Co1 Cu1 Lu2 O6 [R-3]
functional: PET-OMat-S (machine-learned potential)
polycrystalline shear modulus in the Voigt-Reuss-Hill approximation: 35.29 GPa
Young's modulus (Voigt–Reuss–Hill average): 96.39 GPa
stiffness matrix element C11: 242.3 GPa
stiffness matrix element C12: 153.0 GPa
stiffness matrix element C13: 64.99 GPa
stiffness matrix element C33: 129.6 GPa

Cs1 Pr1 S2 [R-3m]
functional: DFT (r2SCAN)
largest single-site spin moment (m_max): 1.864 μB

Fe3In4 [C2/m], at 8 GPa
functional: DFT (PBEsol)
longest In bond length in the first coordination shell: 2.804 Å
ΔV/V0: -8.662 %

SrHfSe3 [I4/mcm]
functional: DFT-LDA
E_f: -1.56 eV atom⁻¹

ordered CoSi0.5Ge0.5 [P21]
functional: DFT (PBEsol)
E_f: -0.49 eV atom⁻¹

Cs3Tl2GaO6 [C2/m]
functional: DFT (PBEsol)
electron band mass: 0.28 m_e

TiZrSnS6 [R-3], R-3 order with 100% unlike pairs
functional: r²SCAN+rVV10
E_f: -1.28 eV atom⁻¹

SnPTe3 [R-3]
functional: PBEsol+D3
density of electronic states g(E) within roughly 0.2 eV on either side of the Fermi level: 0.145 states/eV per atom

H2 K1 O4 P1 [Fdd2]
functional: MACE-MPA-0 (machine-learned potential)
E_f: -2.02 eV atom⁻¹
experiment: H2 K1 O4 P1 (I-42d): formation enthalpy -1568.3 kJ/mol, or -2.0318 eV/atom (298 K)

SnPb5S6 [P2/m]
functional: DFT (PBEsol)
average volume per atom: 25.4 Å^3/atom

Cu6 O8 Sn1 [Fm-3m], pressure: 6 GPa
functional: revTPSS
density of electronic states g(E) within roughly 0.4 eV on either side of the Fermi level: 0.419 states/eV per atom

Br1 P1 Pb1 Sr1 [R3m], +1.5% axial strain in the [1-100] direction
functional: rev-vdW-DF2
electron band mass: 0.28 m_e